Simulation summary

HSE06 (partly with r²SCAN force constants) + T-matrix and Boltzmann transport run on zinc-blende GeSi [F-43m], Ga on Ge's site, ordered model, charge -1, no free-carrier scattering, 1e20 defects/cm³ (remark: the same calculation in r2SCAN missed its lab check on dopants that give free carriers; the real, disordered material conducts heat much less well) finished: average phonon-defect scattering rate at 0.5 THz = 0.0011 ns⁻¹, average phonon-defect scattering rate at 1 THz = 0.017 ns⁻¹, average phonon-defect scattering rate at 1.5 THz = 0.085 ns⁻¹, average phonon-defect scattering rate at 2 THz = 0.36 ns⁻¹, average phonon-defect scattering rate at 3 THz = 10 ns⁻¹, average phonon-defect scattering rate at 4 THz = 9.4 ns⁻¹
HSE06 (partly with r²SCAN force constants) + T-matrix and Boltzmann transport run on Ge-I, substitutional Ca (CaGe), 1E20 defects/cm3 of charge -2, Ca shifted off its lattice site (interstitial-like, adjacent vacancy), phonon scattering by carriers not included (remark: the same calculation in r2SCAN missed its lab check on dopants that give free carriers; from a small supercell, whose images affect the defect strongly) finished: average phonon-defect scattering rate at 0.5 THz = 0.23 ns⁻¹, average phonon-defect scattering rate at 1 THz = 5.0 ns⁻¹, average phonon-defect scattering rate at 1.5 THz = 120 ns⁻¹, average phonon-defect scattering rate at 2 THz = 140 ns⁻¹, average phonon-defect scattering rate at 3 THz = 100 ns⁻¹, average phonon-defect scattering rate at 4 THz = 71 ns⁻¹
PBEsol (partly with r²SCAN force constants) + T-matrix and Boltzmann transport run on beta-Ga2O3 [C2/m], Au on Ga's site, octahedral Ga site, charge +2, no free-carrier scattering, 1e20 defects/cm³ (remark: the same calculation in r2SCAN missed its lab check on dopants that give free carriers; the defect's scattering is probably a little low; the longest shear waves are probably too slow) finished: average phonon-defect scattering rate at 1 THz = 0.71 ns⁻¹
HSE06 (partly with r²SCAN force constants) + T-matrix and Boltzmann transport run on ZnInGaO₄ [R3m], P substituting for O (PO), ordered structure, O site coordinated by 3 Ga and 1 Zn, -1 charge state, electron-phonon scattering neglected, defect concentration 1×10²⁰ cm⁻³ (remark: the same calculation in r2SCAN missed its lab check on dopants that give free carriers; the defect's scattering is probably a little low; the real, disordered material conducts heat much less well) finished: average phonon-defect scattering rate at 0.5 THz = 0.13 ns⁻¹, average phonon-defect scattering rate at 1 THz = 3.6 ns⁻¹, average phonon-defect scattering rate at 1.5 THz = 76 ns⁻¹, average phonon-defect scattering rate at 2 THz = 170 ns⁻¹, average phonon-defect scattering rate at 3 THz = 75 ns⁻¹, average phonon-defect scattering rate at 4 THz = 82 ns⁻¹
HSE06 (partly with r²SCAN force constants) + T-matrix and Boltzmann transport run on zinc blende BP, S substituting for P (SP), charge state +1, free-carrier scattering neglected, defect concentration 1 × 10²⁰ cm⁻³ (remark: the same calculation in r2SCAN missed its lab check on dopants that give free carriers) finished: average phonon-defect scattering rate at 1.5 THz = 0.0015 ns⁻¹, average phonon-defect scattering rate at 2 THz = 0.0048 ns⁻¹, average phonon-defect scattering rate at 3 THz = 0.024 ns⁻¹, average phonon-defect scattering rate at 4 THz = 0.078 ns⁻¹, average phonon-defect scattering rate at 6 THz = 0.49 ns⁻¹, average phonon-defect scattering rate at 8 THz = 2.8 ns⁻¹
r²SCAN + T-matrix and Boltzmann transport run on 4H-SiC, F substituting for C (FC), 4H polytype, hexagonal (h) C site, neutral, 1 unpaired electron, F relaxed off the site, 1e20 defects/cm³ (remark: this method missed its lab check; leaves out scattering by the defect's spin or reorientation; rough, as a distortion around the defect is nearly unstable) finished: average phonon-defect scattering rate at 2 THz = 0.98 ns⁻¹, average phonon-defect scattering rate at 3 THz = 11 ns⁻¹, average phonon-defect scattering rate at 4 THz = 220 ns⁻¹, average phonon-defect scattering rate at 6 THz = 140 ns⁻¹, average phonon-defect scattering rate at 8 THz = 150 ns⁻¹, average phonon-defect scattering rate at 12 THz = 110 ns⁻¹
PBEsol (partly with r²SCAN force constants) + T-matrix and Boltzmann transport run on beta-Si₃N₄ [P6₃/m], interstitial O (Oᵢ), charge state -2, free-carrier scattering neglected, defect concentration 1 × 10²⁰ cm⁻³ (remark: the same calculation in r2SCAN missed its lab check on dopants that give free carriers; the defect's scattering is probably a little low; this method makes the pure crystal's conductivity far too high) finished: average phonon-defect scattering rate at 2 THz = 0.60 ns⁻¹, average phonon-defect scattering rate at 3 THz = 6.5 ns⁻¹, average phonon-defect scattering rate at 4 THz = 12 ns⁻¹, average phonon-defect scattering rate at 6 THz = 130 ns⁻¹, average phonon-defect scattering rate at 8 THz = 130 ns⁻¹, average phonon-defect scattering rate at 12 THz = 120 ns⁻¹
PBEsol (partly with r²SCAN force constants) + T-matrix and Boltzmann transport run on monoclinic HfO2 [P21/c], C on Hf's site, neutral, C relaxed off the site, like an interstitial beside a vacancy, 1e20 defects/cm³ (remark: the same calculation in r2SCAN missed its lab check; the host's anharmonic force constants fit less well than usual) finished: average phonon-defect scattering rate at 1.5 THz = 13 ns⁻¹, average phonon-defect scattering rate at 2 THz = 43 ns⁻¹, average phonon-defect scattering rate at 3 THz = 100 ns⁻¹, average phonon-defect scattering rate at 4 THz = 110 ns⁻¹, average phonon-defect scattering rate at 6 THz = 140 ns⁻¹, average phonon-defect scattering rate at 8 THz = 140 ns⁻¹
HSE06 (partly with r²SCAN force constants) + T-matrix and Boltzmann transport run on sapphire (Al₂O₃), Y substituting for Al (YAl), neutral, defect concentration 1 × 10²⁰ cm⁻³ (remark: the same calculation in r2SCAN missed its lab check) finished: average phonon-defect scattering rate at 2 THz = 1.4 ns⁻¹, average phonon-defect scattering rate at 3 THz = 19 ns⁻¹, average phonon-defect scattering rate at 4 THz = 230 ns⁻¹, average phonon-defect scattering rate at 6 THz = 140 ns⁻¹, average phonon-defect scattering rate at 8 THz = 120 ns⁻¹, average phonon-defect scattering rate at 12 THz = 160 ns⁻¹
r²SCAN + T-matrix and Boltzmann transport run on 2H-AlN, Mn substituting for Al (MnAl), 1 × 10^20 defects per cm^3, each with charge +2 and 2 unpaired electrons, no phonon scattering by free carriers (remark: this method missed its lab check on dopants that give free carriers; the defect's scattering is probably a little low; leaves out scattering by the defect's spin or reorientation) finished: average phonon-defect scattering rate at 2 THz = 0.28 ns⁻¹, average phonon-defect scattering rate at 3 THz = 1.6 ns⁻¹, average phonon-defect scattering rate at 4 THz = 6.6 ns⁻¹, average phonon-defect scattering rate at 6 THz = 84 ns⁻¹, average phonon-defect scattering rate at 8 THz = 94 ns⁻¹, average phonon-defect scattering rate at 12 THz = 130 ns⁻¹
PBEsol (partly with r²SCAN force constants) + T-matrix and Boltzmann transport run on diamond (C), substitutional Pd (PdC), 1 × 10^20 defects per cm^3, each with charge -1 and 3 unpaired electrons, no phonon scattering by free carriers (remark: the same calculation in r2SCAN missed its lab check on dopants that give free carriers; leaves out scattering by the defect's spin or reorientation; from a small supercell, whose images affect the defect strongly) finished: average phonon-defect scattering rate at 4 THz = 13 ns⁻¹, average phonon-defect scattering rate at 6 THz = 800 ns⁻¹, average phonon-defect scattering rate at 8 THz = 53 ns⁻¹, average phonon-defect scattering rate at 12 THz = 48 ns⁻¹, average phonon-defect scattering rate at 16 THz = 120 ns⁻¹, average phonon-defect scattering rate at 24 THz = 110 ns⁻¹
r²SCAN + T-matrix and Boltzmann transport run on rutile GeO₂, C substituting for O (CO), neutral, defect concentration 1 × 10²⁰ cm⁻³ (remark: this method missed its lab check; the change in the bonds probably reaches beyond the atoms calculated) finished: average phonon-defect scattering rate at 1.5 THz = 0.29 ns⁻¹, average phonon-defect scattering rate at 2 THz = 0.95 ns⁻¹, average phonon-defect scattering rate at 3 THz = 6.7 ns⁻¹, average phonon-defect scattering rate at 4 THz = 42 ns⁻¹, average phonon-defect scattering rate at 6 THz = 49 ns⁻¹, average phonon-defect scattering rate at 8 THz = 30 ns⁻¹
HSE06 (partly with r²SCAN force constants) + T-matrix and Boltzmann transport run on cubic In₂O₃, As substituting for O (AsO), 1×10²⁰ cm⁻³ defects in the +1 charge state, As displaced from the lattice site on relaxation, without phonon–carrier scattering (remark: the same calculation in r2SCAN missed its lab check on dopants that give free carriers; the defect's scattering is probably a little low) finished: average phonon-defect scattering rate at 0.5 THz = 0.13 ns⁻¹, average phonon-defect scattering rate at 1 THz = 2.4 ns⁻¹, average phonon-defect scattering rate at 1.5 THz = 19 ns⁻¹, average phonon-defect scattering rate at 2 THz = 110 ns⁻¹, average phonon-defect scattering rate at 3 THz = 120 ns⁻¹, average phonon-defect scattering rate at 4 THz = 110 ns⁻¹
HSE06 (partly with r²SCAN force constants) + T-matrix and Boltzmann transport run on zinc blende AlP, As substituting for Al (AsAl), charge state +2, free-carrier scattering neglected, defect concentration 1 × 10²⁰ cm⁻³ (remark: the same calculation in r2SCAN missed its lab check on dopants that give free carriers; the defect's scattering is probably a little low) finished: average phonon-defect scattering rate at 1 THz = 0.13 ns⁻¹, average phonon-defect scattering rate at 1.5 THz = 0.77 ns⁻¹, average phonon-defect scattering rate at 2 THz = 3.0 ns⁻¹, average phonon-defect scattering rate at 3 THz = 25 ns⁻¹, average phonon-defect scattering rate at 4 THz = 66 ns⁻¹, average phonon-defect scattering rate at 6 THz = 42 ns⁻¹
HSE06 (partly with r²SCAN force constants) + T-matrix and Boltzmann transport run on wurtzite BeO [P63mc], B on Be's site, charge +1, no free-carrier scattering, 1e20 defects/cm³ (remark: the same calculation in r2SCAN missed its lab check on dopants that give free carriers; the defect's scattering is probably a little low) finished: average phonon-defect scattering rate at 3 THz = 0.036 ns⁻¹, average phonon-defect scattering rate at 4 THz = 0.15 ns⁻¹, average phonon-defect scattering rate at 6 THz = 1.1 ns⁻¹, average phonon-defect scattering rate at 8 THz = 5.1 ns⁻¹, average phonon-defect scattering rate at 12 THz = 41 ns⁻¹, average phonon-defect scattering rate at 16 THz = 82 ns⁻¹
PBEsol (partly with r²SCAN force constants) + T-matrix and Boltzmann transport run on ZB InP, interstitial Mg (Mgᵢ), charge state +2, free-carrier scattering neglected, defect concentration 1 × 10²⁰ cm⁻³ (remark: the same calculation in r2SCAN missed its lab check on dopants that give free carriers; the defect's scattering is probably a little low) finished: average phonon-defect scattering rate at 0.5 THz = 0.022 ns⁻¹, average phonon-defect scattering rate at 1 THz = 0.84 ns⁻¹, average phonon-defect scattering rate at 1.5 THz = 22 ns⁻¹, average phonon-defect scattering rate at 2 THz = 72 ns⁻¹, average phonon-defect scattering rate at 3 THz = 30 ns⁻¹
PBEsol (partly with r²SCAN force constants) + T-matrix and Boltzmann transport run on cubic GaSb, P substituting for Sb (PSb), neutral, defect concentration 1 × 10²⁰ cm⁻³ (remark: the same calculation in r2SCAN missed its lab check; the host's gap nearly or wholly closes in this functional) finished: average phonon-defect scattering rate at 0.5 THz = 0.045 ns⁻¹, average phonon-defect scattering rate at 1 THz = 1.1 ns⁻¹, average phonon-defect scattering rate at 1.5 THz = 18 ns⁻¹, average phonon-defect scattering rate at 2 THz = 50 ns⁻¹, average phonon-defect scattering rate at 3 THz = 15 ns⁻¹
PBEsol (partly with r²SCAN force constants) + T-matrix and Boltzmann transport run on cubic InAs [F4̄3m], S substituting for As (SAs), charge state +1, free-carrier scattering neglected, defect concentration 1 × 10²⁰ cm⁻³ (remark: the same calculation in r2SCAN missed its lab check on dopants that give free carriers; the defect's scattering is probably a little low; the host's gap nearly or wholly closes in this functional) finished: average phonon-defect scattering rate at 0.5 THz = 0.015 ns⁻¹, average phonon-defect scattering rate at 1 THz = 0.78 ns⁻¹, average phonon-defect scattering rate at 1.5 THz = 24 ns⁻¹, average phonon-defect scattering rate at 2 THz = 18 ns⁻¹
PBEsol (partly with r²SCAN force constants) + T-matrix and Boltzmann transport run on rutile SnO₂, In substituting for Sn (InSn), charge state -1, free-carrier scattering neglected, defect concentration 1 × 10²⁰ cm⁻³ (remark: the same calculation in r2SCAN missed its lab check on dopants that give free carriers; the defect's scattering is probably a little low) finished: average phonon-defect scattering rate at 1.5 THz = 0.12 ns⁻¹, average phonon-defect scattering rate at 2 THz = 0.54 ns⁻¹, average phonon-defect scattering rate at 3 THz = 18 ns⁻¹, average phonon-defect scattering rate at 4 THz = 11 ns⁻¹, average phonon-defect scattering rate at 6 THz = 48 ns⁻¹, average phonon-defect scattering rate at 8 THz = 24 ns⁻¹
r²SCAN + T-matrix and Boltzmann transport run on zinc blende GaAs, Mo substituting for Ga (MoGa), charge state -1, free-carrier scattering neglected, defect concentration 1 × 10²⁰ cm⁻³ (remark: this method missed its lab check on dopants that give free carriers; the defect's scattering is probably a little low; the change in the bonds probably reaches beyond the atoms calculated) finished: average phonon-defect scattering rate at 0.5 THz = 0.012 ns⁻¹, average phonon-defect scattering rate at 1 THz = 0.17 ns⁻¹, average phonon-defect scattering rate at 1.5 THz = 1.1 ns⁻¹, average phonon-defect scattering rate at 2 THz = 12 ns⁻¹, average phonon-defect scattering rate at 3 THz = 17 ns⁻¹, average phonon-defect scattering rate at 4 THz = 4.4 ns⁻¹
HSE06 (partly with r²SCAN force constants) + T-matrix and Boltzmann transport run on Si-I, substitutional Pt (PtSi), defect charge +1, spin moment 1 μB, 1×10²⁰ defects per cm³, phonon-electron scattering not included (remark: the same calculation in r2SCAN missed its lab check on dopants that give free carriers; leaves out scattering by the defect's spin or reorientation; rough, as its electronic state depends on the k-points) finished: average phonon-defect scattering rate at 1 THz = 7.7 ns⁻¹, average phonon-defect scattering rate at 1.5 THz = 610 ns⁻¹, average phonon-defect scattering rate at 2 THz = 300 ns⁻¹, average phonon-defect scattering rate at 3 THz = 290 ns⁻¹, average phonon-defect scattering rate at 4 THz = 140 ns⁻¹, average phonon-defect scattering rate at 6 THz = 130 ns⁻¹
HSE06 (partly with r²SCAN force constants) + T-matrix and Boltzmann transport run on hexagonal GaN, Na substituting for Ga (NaGa), charge state -2, free-carrier scattering neglected, defect concentration 1 × 10²⁰ cm⁻³ (remark: the same calculation in r2SCAN missed its lab check on dopants that give free carriers; the defect's scattering is probably a little low) finished: average phonon-defect scattering rate at 1 THz = 0.13 ns⁻¹, average phonon-defect scattering rate at 1.5 THz = 0.62 ns⁻¹, average phonon-defect scattering rate at 2 THz = 1.9 ns⁻¹, average phonon-defect scattering rate at 3 THz = 10 ns⁻¹, average phonon-defect scattering rate at 4 THz = 36 ns⁻¹, average phonon-defect scattering rate at 6 THz = 33 ns⁻¹
r²SCAN + T-matrix and Boltzmann transport run on zinc-blende GaP [F-43m], Ti on Ga's site, charge +1, no free-carrier scattering, 1e20 defects/cm³ (remark: this method missed its lab check on dopants that give free carriers; the defect's scattering is probably a little low) finished: average phonon-defect scattering rate at 0.5 THz = 0.021 ns⁻¹, average phonon-defect scattering rate at 1 THz = 0.37 ns⁻¹, average phonon-defect scattering rate at 1.5 THz = 2.4 ns⁻¹, average phonon-defect scattering rate at 2 THz = 10 ns⁻¹, average phonon-defect scattering rate at 3 THz = 42 ns⁻¹
PBEsol (partly with r²SCAN force constants) + T-matrix and Boltzmann transport run on cubic AlAs, Ru substituting for Al (RuAl), charge state +1, free-carrier scattering neglected, defect concentration 1 × 10²⁰ cm⁻³ (remark: the same calculation in r2SCAN missed its lab check on dopants that give free carriers; the defect's scattering is probably a little low) finished: average phonon-defect scattering rate at 0.5 THz = 0.024 ns⁻¹, average phonon-defect scattering rate at 1 THz = 0.41 ns⁻¹, average phonon-defect scattering rate at 1.5 THz = 3.3 ns⁻¹, average phonon-defect scattering rate at 2 THz = 33 ns⁻¹, average phonon-defect scattering rate at 3 THz = 40 ns⁻¹, average phonon-defect scattering rate at 4 THz = 47 ns⁻¹